Calculated properties

CuMgCoO4 (copper magnesium cobalt oxide) in No. 74
functional: DFT-HSE06
optical dielectric constant: 6.12
optical refractive index: 2.47
optical birefringence: 0.229
reflectance in the transparent region below the gap: 0.180
electronic polarizability: 10.3 Å³ per formula unit

AlSe (aluminum selenide) in No. 187
functional: r2SCAN and r2SCAN+rVV10
optical dielectric constant: 5.94
phonon contribution to the static permittivity: 1.74
optical refractive index: 2.44
optical birefringence: 0.314
reflectance in the transparent region below the gap: 0.175
electronic polarizability: 7.42 Å³ per formula unit

Na2H4Te2O7 in No. 2
functional: DFT-r2SCAN
optical dielectric constant: 2.95
phonon contribution to the static permittivity: 7.03
optical refractive index: 1.72
optical birefringence: 0.291
reflectance in the transparent region below the gap: 0.070
electronic polarizability: 18.3 Å³ per formula unit

ZnPd3O6 (zinc palladium oxide) in No. 65
functional: DFT-HSE06
optical dielectric constant: 9.47
optical refractive index: 3.08
optical birefringence: 0.353
reflectance in the transparent region below the gap: 0.260
electronic polarizability: 19.3 Å³ per formula unit

Au2O(SeO3)2 in Pba2
functional: r2SCAN and r2SCAN+rVV10
optical dielectric constant: 5.09
phonon contribution to the static permittivity: 2.23
optical refractive index: 2.26
optical birefringence: 0.534
reflectance in the transparent region below the gap: 0.149
electronic polarizability: 21.6 Å³ per formula unit

CuTiO3 in P-1
functional: DFT-HSE06
optical dielectric constant: 5.16
optical refractive index: 2.27
optical birefringence: 0.284
reflectance in the transparent region below the gap: 0.151
electronic polarizability: 7.30 Å³ per formula unit

Ag2S in Cmcm
functional: DFT-r2SCAN
optical dielectric constant: 8.25
phonon contribution to the static permittivity: 3.82
optical refractive index: 2.87
optical birefringence: 0.294
reflectance in the transparent region below the gap: 0.234
electronic polarizability: 10.3 Å³ per formula unit
observed: Ag2S (P21/c): refractive index 3.55 (at 589 nm)

LaPN2 in No. 15
functional: DFT-r2SCAN
optical dielectric constant: 5.89
phonon contribution to the static permittivity: 9.40
optical refractive index: 2.43
optical birefringence: 0.489
reflectance in the transparent region below the gap: 0.173
electronic polarizability: 10.4 Å³ per formula unit

ErCu3O8Se2Cl francisite
functional: r2SCAN and HSE06
optical dielectric constant: 3.74
phonon contribution to the static permittivity: 16.4
optical refractive index: 1.93
optical birefringence: 0.073
reflectance in the transparent region below the gap: 0.101
electronic polarizability: 23.4 Å³ per formula unit

MgCr2O6 (magnesium chromium oxide) in No. 38
functional: r2SCAN+U and HSE06
optical dielectric constant: 3.28
phonon contribution to the static permittivity: 2.60
optical refractive index: 1.81
optical birefringence: 0.463
reflectance in the transparent region below the gap: 0.083
electronic polarizability: 13.5 Å³ per formula unit

Na6OSe2 in No. 164
functional: DFT-HSE06
optical dielectric constant: 3.82
optical refractive index: 1.95
optical birefringence: 0.028
reflectance in the transparent region below the gap: 0.104
electronic polarizability: 20.8 Å³ per formula unit

LiC5H3O4N2·H2O in No. 1
functional: DFT-HSE06
optical dielectric constant: 2.63
optical refractive index: 1.62
optical birefringence: 0.333
reflectance in the transparent region below the gap: 0.056
electronic polarizability: 13.8 Å³ per formula unit

Ba7Cl2F12 in No. 174
functional: DFT-r2SCAN
optical dielectric constant: 2.57
phonon contribution to the static permittivity: 7.26
optical refractive index: 1.60
optical birefringence: 0.004
reflectance in the transparent region below the gap: 0.054
electronic polarizability: 33.5 Å³ per formula unit

HgZnO2 in R-3m
functional: DFT-HSE06
optical dielectric constant: 5.40
optical refractive index: 2.32
optical birefringence: 0.341
reflectance in the transparent region below the gap: 0.159
electronic polarizability: 7.64 Å³ per formula unit

NaMnP (sodium manganese phosphide) in No. 129
functional: r2SCAN and HSE06
optical dielectric constant: 7.29
phonon contribution to the static permittivity: 4.22
optical refractive index: 2.70
optical birefringence: 0.447
reflectance in the transparent region below the gap: 0.211
electronic polarizability: 9.07 Å³ per formula unit

KSH in No. 11
functional: DFT-HSE06
optical dielectric constant: 2.66
optical refractive index: 1.63
optical birefringence: 0.059
reflectance in the transparent region below the gap: 0.058
electronic polarizability: 5.91 Å³ per formula unit

SrP2F12 in No. 115
functional: DFT-HSE06
optical dielectric constant: 1.80
optical refractive index: 1.34
optical birefringence: 0.001
reflectance in the transparent region below the gap: 0.021
electronic polarizability: 10.3 Å³ per formula unit

CsNdCdTe3 (cesium neodymium cadmium telluride) in No. 63
functional: r2SCAN and r2SCAN+rVV10
optical dielectric constant: 6.15
phonon contribution to the static permittivity: 5.90
optical refractive index: 2.48
optical birefringence: 0.408
reflectance in the transparent region below the gap: 0.181
electronic polarizability: 34.7 Å³ per formula unit

langasite-type Ba3Zn3TeO14P2
functional: DFT-HSE06
optical dielectric constant: 3.01
optical refractive index: 1.73
optical birefringence: 0.017
reflectance in the transparent region below the gap: 0.072
electronic polarizability: 31.6 Å³ per formula unit

Y3Ga5HfO14 (yttrium gallium hafnium oxide) in No. 150
functional: DFT-r2SCAN
remark: has imaginary modes
optical dielectric constant: 3.77
optical refractive index: 1.94
optical birefringence: 0.057
reflectance in the transparent region below the gap: 0.102
electronic polarizability: 32.4 Å³ per formula unit
frequency of the highest polar LO mode: 751 cm⁻¹

PtS2 in R-3m
functional: r2SCAN and r2SCAN+rVV10
optical dielectric constant: 11.3
phonon contribution to the static permittivity: 0.87
optical refractive index: 3.35
optical birefringence: 1.230
reflectance in the transparent region below the gap: 0.292
electronic polarizability: 11.0 Å³ per formula unit

RhIn7GeO8 in No. 216
functional: DFT-r2SCAN
optical dielectric constant: 6.72
phonon contribution to the static permittivity: 9.78
optical refractive index: 2.59
optical birefringence: 0.000
reflectance in the transparent region below the gap: 0.197
electronic polarizability: 40.9 Å³ per formula unit

InAl11O17 in P63/mmc
functional: DFT-HSE06
optical dielectric constant: 3.00
optical refractive index: 1.73
optical birefringence: 0.016
reflectance in the transparent region below the gap: 0.072
electronic polarizability: 29.6 Å³ per formula unit

Na3Y3(BO3)4 in P63mc
functional: DFT-HSE06
optical dielectric constant: 2.54
optical refractive index: 1.59
optical birefringence: 0.004
reflectance in the transparent region below the gap: 0.052
electronic polarizability: 24.3 Å³ per formula unit

Al7BN8 in No. 8
functional: DFT-HSE06
optical dielectric constant: 4.27
optical refractive index: 2.07
optical birefringence: 0.035
reflectance in the transparent region below the gap: 0.121
electronic polarizability: 19.5 Å³ per formula unit

Cd2Mg2Te3Se in No. 5
functional: r2SCAN and r2SCAN+rVV10
optical dielectric constant: 5.85
phonon contribution to the static permittivity: 2.73
optical refractive index: 2.42
optical birefringence: 0.005
reflectance in the transparent region below the gap: 0.172
electronic polarizability: 37.9 Å³ per formula unit

double perovskite PtZnLa2O6
functional: DFT-r2SCAN
optical dielectric constant: 5.76
phonon contribution to the static permittivity: 15.0
optical refractive index: 2.40
optical birefringence: 0.031
reflectance in the transparent region below the gap: 0.169
electronic polarizability: 18.5 Å³ per formula unit

Cs3As2Cl9 in No. 164
functional: r2SCAN and r2SCAN+rVV10
optical dielectric constant: 3.70
phonon contribution to the static permittivity: 9.11
optical refractive index: 1.92
optical birefringence: 0.019
reflectance in the transparent region below the gap: 0.100
electronic polarizability: 46.6 Å³ per formula unit

La2InRhO6 (lanthanum indium rhodium oxide) in No. 14
functional: DFT-HSE06
optical dielectric constant: 4.96
optical refractive index: 2.23
optical birefringence: 0.030
reflectance in the transparent region below the gap: 0.144
electronic polarizability: 18.0 Å³ per formula unit

RbHf2Br9 (rubidium hafnium bromide) in No. 13
functional: DFT-HSE06
optical dielectric constant: 3.45
optical refractive index: 1.86
optical birefringence: 0.044
reflectance in the transparent region below the gap: 0.090
electronic polarizability: 41.6 Å³ per formula unit

KSmGeSe4 in P21
functional: DFT-HSE06
optical dielectric constant: 5.24
optical refractive index: 2.29
optical birefringence: 0.333
reflectance in the transparent region below the gap: 0.154
electronic polarizability: 27.9 Å³ per formula unit

Ba3PdSn2O9 (barium palladium tin oxide) in No. 164
functional: DFT-HSE06
optical dielectric constant: 5.65
optical refractive index: 2.38
optical birefringence: 0.028
reflectance in the transparent region below the gap: 0.166
electronic polarizability: 29.9 Å³ per formula unit